DFT results

crystal & system & theory & remark & binding energy E_b referenced to an isolated O atom, positive for a bound state, with the defect charge unchanged at -1 [eV] & O binding energy with respect to the isolated atom, Fermi energy at the valence-band edge of Si (positive if binding is favourable) [eV] & O detachment energy to a free atom (electron chemical potential at Si midgap, positive if bound) [eV] & binding energy relative to an isolated O atom with the Fermi level at the Si conduction band minimum (positive = bound) [eV] \\
\hline
Si dangling bond (backed by three O) with added O near the interface of SiO2 on Si(001) & 3.1 Å into the amorphous SiO2 from interface 1 & HISS & one site in one model; the site was built around H, so may be tight; a lower structure may be missing; the defect moves or rebonds away from this site; not checked against measurements & 7.65 & 5.33 & 6.46 & 7.17 \\